Calculated properties

Σ53 (6-41)[11-2] symmetric tilt grain boundary in fcc Rh / RPBE (remark: not checked against measurements) / separation work 3.16 J/m2
tetragonal ordered Ge₀.₂₅Si₀.₇₅ in No. 115, Ta_Ge center, chemically ordered alloy / r2SCAN / nearest-neighbour Ta–Si distance, charge state +1 2.44 Å / Ta dopant offset from the lattice site at q = +1 0.84 Å / nearest-neighbour Ta–Si distance, charge state 0 2.50 Å / Ta dopant offset from the lattice site at q = 0 0.07 Å / nearest-neighbour Ta–Si distance, charge state -1 2.49 Å / Ta dopant offset from the lattice site at q = -1 0.01 Å